Simulation summary

trigonal Ba₂H₂Te (space group P3̄m1, no. 164) by G0W0 with spin-orbit coupling => calculated band gap E_g 3.08 eV
rhombohedral Mg₃MoO₆ (space group R3̄, no. 148) by r2SCAN+U => heat of formation -2.60 eV/atom
orthorhombic NbPdPt (space group Imm2, no. 44) by DFT (r2SCAN) => ρ 13.91 g cm⁻³, formation energy with respect to competing phases 23 meV per atom, E_coh per atom 6.01 eV/atom, Fermi-level density of states 0.58 per eV per atom
CoPtBe2 (space group Fm-3m) by DFT (r2SCAN) => r2SCAN square-wire resistivity ρ (w = 8 nm, T = 300 K) 12.7 uOhm cm